| Compound | Space group | System | Theory | Remark | Result |
|---|---|---|---|---|---|
| CGe2O6 | C222, No. 21 | - | PBE | - | density 3.520 g/cm³; mean distance to the nearest neighbour 1.546 Å; lattice constant a 5.067 Å; lattice constant b 8.553 Å; lattice constant c 5.514 Å; mean distance from the Ge site to its 4 nearest neighbours 1.743 Å |
| ordered Sb2Te0.5Se0.5 | P-3m1, No. 164 | uniaxial [0001] strain of +2.25%, laterally clamped | PET-OMat-S (machine-learned potential) | - | energy relative to the unstrained cell 2.475 meV/atom; uniaxial stress, positive in tension 1.111 GPa |
| AlNbO4 | I-4m2 | - | SevenNet-l3i5 (machine-learned potential) | - | volume 11.9 Å³ per atom |
| wurtzite aluminum monophosphide | P6_3mc, No. 186 | - | r2SCAN | without LO-TO splitting | top optical phonon 439 cm⁻¹ |
| GeBi2S2Te2 | - | sheet | PBEsol | without LO-TO splitting | top optical phonon 239 cm⁻¹ |
| fluorite-type cobalt disilicide | - | pressure: 15 GPa | LDA | without LO-TO splitting | top optical phonon 392 cm⁻¹ |
| Ag2CdPb | Fm-3m, No. 225 | in the unit cell of Li2CdPb | PBE | - | density of states within about 0.2 eV of the Fermi level 0.305 states/eV per atom; mean Fermi velocity 11.50 10⁵ m/s |
| Al10MoNb | R-3, No. 148 | - | PBEsol | - | energy of formation -0.25 eV per atom |
| Al4C6Ta3 | R-3m, No. 166 | - | PBEsol | - | elastic constant C33 428.6 GPa; elastic constant C44 147.1 GPa |
| Al2Ga2N3P | Pm, No. 6 | - | PET-MAD-S 1.6 (machine-learned potential) | without LO-TO splitting | top optical phonon 663 cm⁻¹ |
| Al3AsSb2 | P-4m2, No. 115 | +2.25% strain applied along the [001] axis | PBE | - | theoretical smallest direct gap 0.704 eV |
| Ba3S2Se | P-6m2, No. 187 | - | PBEsol | - | static permittivity 13.6 |
| InGaSe2 | I222 | +1% uniaxial strain along [010] | MACE-MPA-0 (machine-learned potential) | - | energy relative to the unstrained cell 0.305 meV/atom; uniaxial stress, positive in tension 0.359 GPa |
| 2H-Si0.5Ge0.5 | - | (0001) biaxial strain, ε∥ = +3.6%, ε⊥ = 0 | r2SCAN | - | energy relative to the unstrained cell 34.88 meV/atom; mean in-plane stress, positive in tension 6.855 GPa |
| AlCu3Ni | R3m, No. 160 | - | PET-OMat-S (machine-learned potential) | - | elastic constant C44 51.16 GPa; Poisson's ratio (Hill average) 0.336; longitudinal speed of sound in a polycrystal 5.282 km/s; transverse speed of sound in a polycrystal 2.623 km/s; elastic Debye temperature 380.7 K |
| O6Se2Ti | P2_1/c, No. 14 | (100) plane strained biaxially by -3% | PBE | - | lowest optical phonon at the zone centre (negative if imaginary) 30.28 cm⁻¹ |